{"formula": "otherwise clean Si(001)-2×1, with its top two layers of Ge", "case": "reaction H* + H* → H2(g) (recombinative desorption) at neighbouring atoms of two dimers in one row (Ge-H and Ge-H), 2.36 nm² cell", "xc": "transition-state theory on HSE06-D3(BJ)//r²SCAN+rVV10", "remark": "r2SCAN+rVV10 missed its lab check on barriers; the reference surface relaxed to a lower form", "log10 of the rate constant of crossing the barrier in s⁻¹ (400 °C)": 2.7, "log10 of the rate constant of crossing the barrier in s⁻¹ (600 °C)": 5.1, "log10 of the rate constant of crossing the barrier in s⁻¹ (800 °C)": 6.7, "log10 of the rate constant of crossing the barrier in s⁻¹ (1000 °C)": 7.7}
{"formula": "cyclic adsorbate CH(SiI)CHCHCHCH on the Si termination of TiSi(210) (lattice constants a > c > b)", "xc": "optB88-vdW//rev-vdW-DF2", "remark": "the same calculation in rev-vdW-DF2 missed its lab check", "formation energy (against HI(g), SiH4(g), CH4(g) and H2(g)) [eV]": 3.46}
{"formula": "bare Ru(0001) surface", "case": "reaction H2O → OH* + H* (dissociative adsorption), 1.01 nm² slab cell", "xc": "transition-state theory on r²SCAN+rVV10", "remark": "this method missed its lab check on barriers", "log10 of the rate constant of crossing the barrier in s⁻¹ (from the adsorbed state, 300 °C)": 6.6, "log10 of the rate constant of crossing the barrier in s⁻¹ (from the adsorbed state, 400 °C)": 7.5}
{"formula": "H₂S on the fluorinated rutile GeO₂(110) surface carrying 5.6 terminal and 5.6 bridging F atoms per nm²", "case": "associative (non-dissociative) adsorption at 0.93 nm⁻²", "xc": "r²SCAN+rVV10", "net Bader charge on the adsorbate [e]": 0.12, "vacuum level shift on adsorption [eV]": -0.24}
{"formula": "Al(CH₃)ClF* dissociation to Al(CH₃)Cl* + F* on the (110) face of the γ phase of TiAl, Al-terminated", "xc": "optB88-vdW//rev-vdW-DF2", "remark": "this method puts whole depositions too far uphill", "reaction energy (each species adsorbed separately) [eV]": 0.42}
{"formula": "gaseous AgS", "case": "name: silver monosulfide", "xc": "PBE0-D3(BJ)//ωB97X-D3(BJ)", "remark": "not checked against measurements", "vertical ionization energy [eV]": 8.43, "adiabatic ionization energy [eV]": 8.40, "vertical electron affinity [eV]": 1.85, "adiabatic electron affinity [eV]": 1.86, "anion vertical detachment energy [eV]": 1.87}
{"formula": "H interstitial in amorphous In-Ga-Zn-O (In:Ga:Zn = 4:1:1)", "case": "174-atom supercell, sample 2", "xc": "HSE06 (relaxed in HSE06)", "remark": "a learned potential made the glass; the activation energy is too high, to judge by measurements", "long-range migration barrier from the deepest site (charge +1) [eV]": 1.29}
{"formula": "*AlH₂Cl → *AlHCl + *H over Ir(111)", "xc": "RPBE//rev-vdW-DF2", "remark": "this method puts whole depositions too far uphill; a bond is so stretched that an adsorbate may be little more than its pieces", "reaction energy (each species adsorbed separately) [eV]": 0.06}
{"formula": "penetration of atomic oxygen into the silicon-terminated (101̄2) surface of TaSi₂", "case": "1.0 O/nm², most stable site at depth ≤ 2.15 Å → most stable site at 2.15–4.3 Å depth", "xc": "r²SCAN+rVV10 on rescaled rev-vdW-DF2 geometries", "remark": "not checked against measurements", "overall barrier (without zero-point energy) [eV]": 0.80}
{"formula": "OH-terminated m-ZrO₂(1̄11) (4.5 bridging OH nm⁻²)", "case": "O atom (bonded to Mo; accepting an H bond from O) of intact adsorbed MoO2Cl2, surface coverage 0.75 nm⁻²", "xc": "r²SCAN ΔSCF on r²SCAN+rVV10 geometries", "remark": "not checked against measurements; a bond of the surface opens", "core-level O 1s binding-energy shift (relative to O bonded to Mo in gaseous MoO2Cl2) [eV]": -2.76, "initial-state part of the O 1s shift (relative to O bonded to Mo in gaseous MoO2Cl2) [eV]": -1.06, "final-state (screening) part of the O 1s shift (relative to O bonded to Mo in gaseous MoO2Cl2) [eV]": -1.70}
{"formula": "bare W(110) surface", "case": "reaction HCOOH → CHO2* + H* (by C-H scission), lateral cell area: 1.13 nm²", "xc": "rev-vdW-DF2//r²SCAN+rVV10", "remark": "r2SCAN+rVV10 missed its lab check on barriers", "activation barrier (from the adsorbed state) [eV]": 0.50, "transition-state energy (relative to the separated reactants) [eV]": -1.28}
{"formula": "isolated slab with 8 metal-atom layers built from bulk ferroelectric Pca21 Hf₀.₅Zr₀.₅O₂ in the (111) orientation", "case": "polar axis c, Hf and Zr in alternate planes, in-plane lattice relaxed, with areas as cut, bare", "xc": "r²SCAN+rVV10", "remark": "not checked against measurements", "mean cation Bader charge in cation layer 1 (counted from the polarization's positive face) [e]": 2.64, "mean cation Bader charge in cation layer 2 (counted from the polarization's positive face) [e]": 2.67, "mean cation Bader charge in cation layer 3 (counted from the polarization's positive face) [e]": 2.67, "mean cation Bader charge in cation layer 4 (counted from the polarization's positive face) [e]": 2.67, "mean cation Bader charge in cation layer 5 (counted from the polarization's positive face) [e]": 2.67, "mean cation Bader charge in cation layer 6 (counted from the polarization's positive face) [e]": 2.67}
{"formula": "Si", "sg": "Fd3̄m", "case": "uniaxial tension along [100] superimposed on a constant hydrostatic pressure of 4 GPa, other stress components relaxed, stress and strain relative to the hydrostatic state", "xc": "DFT (r2SCAN)", "volume change (at 30% tensile strain) [%]": 8.3}
{"formula": "polar orthorhombic (Pca21) ZrO2 with N on 3.12% of the anion sites and compensating vacancies on 1.56% of the O sites", "case": "stress-free, Zr32O61N2 cell, uniform polarization reversal through the tetragonal structure", "xc": "HSE06 on r²SCAN+rVV10 geometries", "remark": "not checked against measurements", "switching barrier [meV per formula unit]": 32.1}
{"formula": "hexagonal La₂O₃", "case": "Hf substituting for La (Hf_La), μi = μi(pure element) for every species", "xc": "hybrid DFT (HSE06)", "remark": "a hybrid suits this metal reservoir poorly; not checked against measurements", "formation energy with Fermi level in mid gap [eV]": -0.31, "most stable charge with Fermi level in mid gap [e]": 1, "formation energy with Fermi level at valence band top (charge +1) [eV]": -2.95}
{"formula": "the 180° domain wall on (11-20) in wurtzite Al0.917Sc0.042B0.042N", "case": "the armchair inversion boundary, one random arrangement of 240 sites", "xc": "r²SCAN+rVV10", "mean bond length of Al (inside a domain) [Å]": 1.890, "mean bond length of Sc (inside a domain) [Å]": 2.049, "mean bond length of B (inside a domain) [Å]": 1.665, "mean bond length of Al (at the wall) [Å]": 1.883, "mean bond length of Sc (at the wall) [Å]": 2.054, "mean bond length of B (at the wall) [Å]": 1.659}
{"formula": "Si₃N₄", "sg": "P6₃/m", "case": "(101̄0) cleavage through a layer of interstitial H, isostructural with β-Si₃N₄, 1 hydrogen per primitive planar cell (4.53 per nm²), uncharged cell, split between atomic planes separated by 1.24 Å to expose silicon on each side", "xc": "PBEsol on rescaled r²SCAN geometries", "remark": "not checked against measurements; may be of another magnetic state", "change in the rigid work of separation per H atom (from the pure crystal's) [eV]": -1.99, "peak traction (in rigid separation, estimated at r2SCAN's peak opening) [GPa]": 47.1, "relative change in the peak traction (from the pure crystal's, estimated at r2SCAN's peak opening) [%]": -12.4}
{"formula": "TiSi2", "sg": "Fddd", "case": "S trapped at a vacancy of Ti, S next to 4 Ti and 6 Si, one Si atom moved from its own site to a site of Ti, including the vacancy's formation, S taken from S2 gas, removed Ti referred to the pure element", "xc": "r²SCAN+rVV10 on rescaled r²SCAN geometries", "remark": "not checked against measurements", "solution energy (without zero-point energy) [eV]": 3.43, "solution energy (with zero-point energy from r2SCAN) [eV]": 3.46}
{"formula": "(201)-oriented CoSi surface", "sg": "P2₁3", "case": "outer planes as cut: Co/Co/Co/Co at depths of 0.0/0.2/0.6/0.7 Å", "xc": "optB88-vdW//rev-vdW-DF2", "remark": "not checked against measurements", "work function [eV]": 4.6, "lab value": "CoSi (P213): work function = 4.87 eV (polycrystal)"}
{"formula": "surface reaction AlH(Me-amd)(ads) → AlH(ads) + Me-amd(ads) on Al/Ir-terminated IrAl(110)", "case": "Me-amd: N,N'-dimethylacetamidinate", "xc": "harmonic transition-state theory on RPBE//rev-vdW-DF2", "remark": "a bond is so stretched that an adsorbate may be little more than its pieces", "log10 of the forward rate constant in s⁻¹ (200 °C)": -10.8, "log10 of the forward rate constant in s⁻¹ (300 °C)": -7.3, "log10 of the forward rate constant in s⁻¹ (400 °C)": -4.8}
{"formula": "wurtzite ZnO (0001) slab model (space group P63mc, 3 cation layers, no substrate)", "case": "2×2 surface unit cell (36 Å²) with 2 each of OH⁻ and H⁺ adsorbed on the positive and negative sides, respectively", "xc": "HSE06 on r²SCAN+rVV10 geometries", "remark": "not checked against measurements; rough, as the bare film leaves this phase", "energy change from the bare film (per pair of charges put on the faces, taking up H2O, negative if favorable) [eV]": -1.060}
{"formula": "the gas-phase dissociation InMe2(GeH3)⁻ → InMe2⁻ + GeH3", "xc": "ωB97M-V//ωB97X-D3(BJ)", "remark": "not checked against measurements", "dissociation energy at 0 K [eV]": 2.09}
{"formula": "amorphous SiO₂ with a surface OH density of 4.1 nm⁻²", "case": "O atom (in Cl4HOSi2; bonded to H and Si; donating an H bond to O) of the adsorbed product of the step O-Si(SiCl3)Cl2* + H2O → O-Si(SiCl3)Cl(OH)* + HCl (earlier: Si2Cl6 binds at O-H and loses Cl as HCl; SiCl3 = trichlorosilyl), surface coverage 0.69 nm⁻²", "xc": "r²SCAN ΔSCF on r²SCAN+rVV10 geometries", "remark": "not checked against measurements; one small patch, and a learned potential made the glass; the surface is metastable, as it has a lower form; the product may have lower forms", "core-level O 1s binding-energy shift (relative to O bonded to 2 H in gaseous H2O) [eV]": -1.77, "initial-state part of the O 1s shift (relative to O bonded to 2 H in gaseous H2O) [eV]": 0.56, "final-state (screening) part of the O 1s shift (relative to O bonded to 2 H in gaseous H2O) [eV]": -2.33}
{"formula": "Si-for-Al substitution at the (101̄0) 180° domain wall of wurtzite-structure AlN", "case": "zigzag inversion domain boundary IDB*, +2% biaxial strain in the basal plane, charge state +1, one defect per 93 Å² of wall area", "xc": "HSE06 on r²SCAN+rVV10 geometries", "remark": "not checked against measurements; uncorrected for its images' field, which can attract the wall", "binding energy to the wall (positive if they attract) [eV]": 0.079, "size of its energy difference between the two domains [eV]": 0.000}
{"formula": "a-InGaZnO (In:Ga:Zn = 2:2:1)", "case": "Ga atom (bonded to 5 O; 3.75 Å from the defect) at interstitial H (charge -1; as a hydroxyl; nearest metals In at 2.5 Å, Zn at 2.5 Å, In at 2.9 Å, Zn at 3.0 Å and In at 3.2 Å)", "xc": "DFT (r2SCAN)", "remark": "such values missed their lab check; a learned potential made the glass; metals trap two of the electrons, and in HSE06 such forms are almost never as stable as charge +1; includes a lasting rearrangement of the glass", "quadrupole coupling C_Q of ⁷¹Ga [MHz]": 12.4, "field-gradient asymmetry η": 0.26}
{"formula": "gaseous SiF2(NH3)", "case": "name: amminedifluorosilicon", "xc": "r²SCAN-D4//ωB97X-D3(BJ)", "remark": "not checked against measurements; the ion is at best metastable", "anion vertical detachment energy (the anion is in loosely held pieces) [eV]": 0.95}
{"formula": "interstitial H near the interface of SiO2 on Si(111)", "case": "0.1 Å into the amorphous SiO2 from interface 2, bonded to 2 Si at charge +1, bonded to 1 Si at charge -1", "xc": "hybrid DFT (HSE06)", "remark": "one site in one model; this method missed its lab check; includes rebonding", "mass-weighted displacement ΔQ between the charge states (+1/-1) [amu^½ Å]": 7.4}
{"formula": "F interstitial in amorphous In-Ga-Zn-O (In:Ga:Zn = 2:1:2)", "case": "site of a twofold-coordinated fluoride anion at charge -1, F–In distances of 2.13 and 2.32 Å, Fermi energy at the conduction band edge, with respect to ½F₂", "xc": "DD-PBE0", "remark": "a learned potential made the glass; not checked against measurements; one site in one model", "formation energy (charge -1) [eV]": -3.37}
{"formula": "pristine Cu(111)", "case": "surface Cu atom (bonded to 9 Cu, and to O of the adsorbate; 0.1 Å above the adsorbate-free surface's top heavy atom) beside intact adsorbed BuOH, surface coverage 1.14 nm⁻²", "xc": "r²SCAN ΔSCF on r²SCAN+rVV10 geometries", "remark": "its lab check passed, but had no case like this", "core-level Cu 2p3/2 binding energy (from the Fermi level, calibrated to one measured line) [eV]": 932.43, "core-level Cu 2p3/2 binding-energy shift (relative to the substrate's own line) [eV]": -0.37, "initial-state part of the Cu 2p3/2 shift (relative to the substrate's own line) [eV]": -0.38, "final-state (screening) part of the Cu 2p3/2 shift (relative to the substrate's own line) [eV]": 0.01}
{"formula": "aqueous conversion of [MoO(H2O)5]²⁺ (distorted octahedral, singlet) to [Mo(OH)2(H2O)4]²⁺ (octahedral, triplet)", "case": "stoichiometry completed with H₂O(l)", "xc": "LC-ωPBE-D3(BJ)/SMD//B3LYP-D4 with no outer waters", "remark": "not checked against measurements", "standard Gibbs energy change at 25 °C [kJ/mol]": 8.5}
{"formula": "the aqueous cleavage of the Ge-Si bond of Ge(GeH3)2(OH)-SiH3 (a cluster model of SiGe) by F⁻", "case": "3 further explicit waters, etchant at 1 mol/L, direct path with no adduct", "xc": "ωB97M-V/SMD//B3LYP-D4", "remark": "this method missed its lab check", "Gibbs energy of the reactant complex relative to the separated reactants (25 °C) [kJ/mol]": 27.0, "Gibbs energy of the intermediate relative to the separated reactants (with the bond broken and a new group on the center, 25 °C) [kJ/mol]": 132.2, "Gibbs energy of the second transition state relative to the separated reactants (H transfer, 25 °C) [kJ/mol]": 141.0, "Gibbs energy of the product complex relative to the separated reactants (25 °C) [kJ/mol]": 39.4}
{"formula": "a-Si₄O₅N₂", "case": "one Ne atom", "xc": "rev-vdW-DF2 on r²SCAN+rVV10 geometries", "remark": "not checked against measurements; a learned potential made the glass", "solution energy at the lowest site (from the free gas, negative if bound, median over 5 cells) [eV]": -0.09}